{"compound": "orthorhombic ZnCu2GeSe2Te2", "space_group": "Fmm2", "system": "at the lattice parameters of Cu2CdGeSe2Te2", "method": "DFT-HSE06", "remark": "doubtful", "calculated band gap [eV]": 0.21}
{"compound": "trigonal WVHf", "space_group": "P3m1", "system": "at the lattice parameters of TiVW", "method": "DFT-r2SCAN", "calculated band gap [eV]": 0.00}
{"compound": "orthorhombic ordered W0.75Mo0.25Ta2", "space_group": "Immm", "method": "DFT-HSE06", "calculated band gap [eV]": 0.00}
{"compound": "chalcopyrite zinc tin arsenide", "method": "DFT-HSE06", "calculated band gap [eV]": 0.66, "measured": "band gap = 0.67 eV"}